Computed values

Within DFT (r2SCAN), thortveitite-type Sc2Ge2O7 (C2/m) is found to have a net moment of 0.00 μB/atom.
Within DFT (r2SCAN), BaSrPt2O6 (P21/c) is found to have a net moment of 0.00 μB/atom.
Within DFT (r2SCAN), La5Zn3P3O5Br2 (P4/nmm, No. 129) is found to have a net moment of 0.00 μB/atom.
Within r2SCAN+U, Y8WMo7O24 (yttrium tungsten molybdenum oxide) (P1, No. 1) is found to have a net moment of 0.00 μB/atom.